First-principles data

r2SCAN predicts that SrSi2 (P63mc) (on the lattice of BaSi2) has a mean NN distance of 2.748 angstrom and a ⟨d⟩ from the Sr site to its 16 NNs of 3.715 angstrom.
PBEsol predicts that silver(II) fluoride (P2₁/c) (+1% (001) biaxial strain, out-of-plane dimension fixed) has a mean NN distance of 2.079 angstrom, a minimum first-shell coordination distance d_min of Ag of 2.079 angstrom and a longest Ag bond length in the first coordination shell of 2.089 angstrom.
r2SCAN+rVV10 predicts that tin selenide (P3m1) (at the lattice parameters of GeSe) has a mean NN distance of 2.683 angstrom and a ⟨d⟩ from the Sn site to its 3 NNs of 2.683 angstrom.
PBEsol predicts that Cd3Se2Te (Pmm2) (on the lattice of Hg3Se2Te) has a mean NN distance of 2.685 angstrom and a ⟨d⟩ from the Cd site to its 4 NNs of 2.712 angstrom.
r2SCAN gives PbNa₂I₄ (Cmmm) (+2.4% (001) biaxial strain, out-of-plane dimension fixed) a mean NN distance of 3.263 angstrom, a minimum first-shell coordination distance d_min of Na of 3.281 angstrom and a longest Na bond length in the first coordination shell of 3.337 angstrom.
r2SCAN predicts that NiCuMo₂ (Pmm2) (at the lattice parameters of Mo₂IrNi) has a mean NN distance of 2.621 angstrom and a ⟨d⟩ from the Cu site to its 12 NNs of 2.696 angstrom.
HSE06 predicts that Cd₃MgTe₄ (Pmm2) ([001], [010] shear strain component = +1.2%) has a mean NN distance of 2.818 angstrom, a minimum first-shell coordination distance d_min of Te of 2.796 angstrom and a longest Te bond length in the first coordination shell of 2.848 angstrom.
r2SCAN gives RhMn (Pm-3m) (on the lattice of RhGa) a mean NN distance of 2.601 angstrom and a ⟨d⟩ from the Mn site to its 8 NNs of 2.601 angstrom.
HSE06 predicts that CrRb₂F₅ (P4/mmm) (+4.5% (001) biaxial strain, out-of-plane dimension fixed) has a mean NN distance of 2.199 angstrom, a minimum first-shell coordination distance d_min of F of 1.902 angstrom and a longest F bond length in the first coordination shell of 1.943 angstrom.
r2SCAN predicts that NbW3Al4 (Pm) (on the lattice of Ti3NbAl4) has a mean NN distance of 2.722 angstrom and a ⟨d⟩ from the W site to its 12 NNs of 2.842 angstrom.
r2SCAN gives Mo7Cu (P4/mmm) (on the lattice of Mo7Ag) a mean NN distance of 2.734 angstrom and a ⟨d⟩ from the Cu site to its 14 NNs of 2.929 angstrom.
r2SCAN gives Ti₂P₂TeSe (Imm2) (at the lattice parameters of Zr₂P₂TeSe) a mean NN distance of 2.553 angstrom and a ⟨d⟩ from the Ti site to its 9 NNs of 2.799 angstrom.
r2SCAN gives Mg₂SO (Cmmm) ([010], [100] shear strain component = +1.8%) a mean NN distance of 2.093 angstrom, a minimum first-shell coordination distance d_min of O of 1.988 angstrom and a longest O bond length in the first coordination shell of 2.036 angstrom.
r2SCAN predicts that MgTi2O4 (Fd-3m) (+2% uniaxial strain along [001], other dimensions held) has a mean NN distance of 1.995 angstrom, a minimum first-shell coordination distance d_min of O of 1.971 angstrom and a longest O bond length in the first coordination shell of 2.063 angstrom.
r2SCAN predicts that hcp Mg (P63/mmc) (-3.6% uniaxial strain along [11-20], other dimensions held) has a mean NN distance of 3.077 angstrom, a minimum first-shell coordination distance d_min of Mg of 3.077 angstrom and a longest Mg bond length in the first coordination shell of 3.163 angstrom.
r2SCAN gives AgW₂Ta₂ (I4/mmm) (at the lattice parameters of Ta₂W₂Ru) a mean NN distance of 2.747 angstrom and a ⟨d⟩ from the Ag site to its 8 NNs of 2.794 angstrom.
r2SCAN+D3(BJ) gives titanium nitride bromide (R-3m) (at the lattice parameters of ZrNBr) a mean NN distance of 2.194 angstrom and a ⟨d⟩ from the Ti site to its 4 NNs of 2.070 angstrom.
r2SCAN gives BiZrLaO₆ (P312) (at the lattice parameters of LaZrSbO₆) a mean NN distance of 2.119 angstrom and a ⟨d⟩ from the Bi site to its 6 NNs of 2.081 angstrom.
r2SCAN gives In₂CdTi₂Zr (I4/mmm) (at the lattice parameters of ZrTi₂ZnIn₂) a mean NN distance of 2.955 angstrom and a ⟨d⟩ from the Cd site to its 12 NNs of 2.991 angstrom.
r2SCAN predicts that BiKO₂ (C2/c) (+3% (010) biaxial strain, out-of-plane dimension fixed) has a mean NN distance of 2.266 angstrom, a minimum first-shell coordination distance d_min of Bi of 2.088 angstrom and a longest Bi bond length in the first coordination shell of 2.383 angstrom.
r2SCAN gives CaRaBaSeO₆ (F-43m) (at the lattice parameters of BaRaCaTeO₆) a mean NN distance of 2.133 angstrom and a ⟨d⟩ from the Se site to its 6 NNs of 1.848 angstrom.
r2SCAN gives Cs2BaCaZnSe4 (Cm) (+3% biaxial strain in the (010) plane, other dimensions held) a mean NN distance of 2.929 angstrom, a minimum first-shell coordination distance d_min of Ca of 2.783 angstrom and a longest Ca bond length in the first coordination shell of 2.814 angstrom.
r2SCAN gives K₃Rb₃OSe₂ (Fmm2) (at the lattice parameters of Rb₃K₃OTe₂) a mean NN distance of 2.839 angstrom and a ⟨d⟩ from the Se site to its 12 NNs of 3.855 angstrom.
PBEsol gives ThSiSe (I4/mmm) ([110], [001] shear strain component = +3%) a mean NN distance of 2.897 angstrom, a minimum first-shell coordination distance d_min of Si of 2.797 angstrom and a longest Si bond length in the first coordination shell of 3.057 angstrom.
r2SCAN predicts that ZnCdMgS₃ (R3m) (+2% strain along the [11-20] axis, no transverse cell relaxation) has a mean NN distance of 2.422 angstrom, a minimum first-shell coordination distance d_min of Cd of 2.521 angstrom and a longest Cd bond length in the first coordination shell of 2.553 angstrom.
r2SCAN gives CaSiSeO6 (P312) (on the lattice of CaGeSeO6) a mean NN distance of 1.881 angstrom and a ⟨d⟩ from the Si site to its 6 NNs of 1.813 angstrom.
rVV10 gives 1T-niobium diselenide ([11-20], [0001] shear strain component = +3.6%) a mean NN distance of 2.637 angstrom, a minimum first-shell coordination distance d_min of Se of 2.637 angstrom and a longest Se bond length in the first coordination shell of 2.643 angstrom.
r2SCAN predicts that Ga₅In₃P₂As₆ (R3m) ([1-100], [0001] shear strain component = +2.4%) has a mean NN distance of 2.470 angstrom, a minimum first-shell coordination distance d_min of P of 2.368 angstrom and a longest P bond length in the first coordination shell of 2.555 angstrom.
r2SCAN+D3(BJ) gives tantalum disulfide (R-3m) ([11-20], [1-100] shear strain component = +2.25%) a mean NN distance of 2.459 angstrom, a minimum first-shell coordination distance d_min of Ta of 2.459 angstrom and a longest Ta bond length in the first coordination shell of 2.469 angstrom.
PBEsol gives W2P (I4/mcm) (on the lattice of W2B) a mean NN distance of 2.384 angstrom and a ⟨d⟩ from the P site to its 10 NNs of 2.386 angstrom.
r2SCAN gives TiTaSi₂ (Amm2) (at the lattice parameters of ZrTiSi₂) a mean NN distance of 2.545 angstrom and a ⟨d⟩ from the Ta site to its 7 NNs of 2.715 angstrom.
r2SCAN predicts that Ni₃La₂Ge (P-6m2) (+1% (0001) biaxial strain, out-of-plane dimension fixed) has a mean NN distance of 2.642 angstrom, a minimum first-shell coordination distance d_min of La of 3.126 angstrom and a longest La bond length in the first coordination shell of 3.193 angstrom.